Compound; Case; Functional; Remark; Result
α-cristobalite SiO2(101) surface with 4.9 single silanol groups per nm²; Sn atom (bonded to 4 Cl, and to O of the surface) of intact adsorbed SnCl4, adsorbate coverage of 0.61 per nm²; r2SCAN ΔSCF on r2SCAN+rVV10 geometries; "its lab check passed, but had no case like this; its calibration, in a metal, may not carry over"; EB(Sn 3d5/2) (adsorbate-free surface E_vac = 0, calibrated to one experimental line) 493.95 eV
clean rutile SnO2(110); "surface Sn atom (bonded to 6 O; 1.2 Å below the surface's top heavy atom; one of 6 alike)"; r2SCAN ΔSCF on r2SCAN+rVV10 geometries; "its lab check passed, but had no case like this; its calibration, in a metal, may not carry over"; vacuum-referenced Sn 3d5/2 core-level binding energy calibrated against one experimental peak 492.40 eV